crystal  case  method  remark  lower limit of log10 of the uptake rate on Pt(111) over that on SiO2 (350 °C)  upper limit of log10 of the uptake rate on Pt(111) over that on SiO2 (350 °C)
bare Pt(111) versus amorphous SiO2 with 4.1 OH per nm²  initial uptake of HfCl4 after the inhibitor acetylacetone (enol) (100 Pa; a layer with a one-molecule gap in each cell wherever it stays), precursor at 10 Pa  transition-state theory on r2SCAN+rVV10 (no better than guessing on published processes)  this method missed its lab check on sticking probabilities; first steps on ideal surfaces, not a film's selectivity; one patch of a glass that a learned potential made; the limits are for a further step that takes 1 s or no time; the slab has a lower form; this approach missed its lab check on selectivity; uptake on Pt(111) may be too high  -2.1  0.0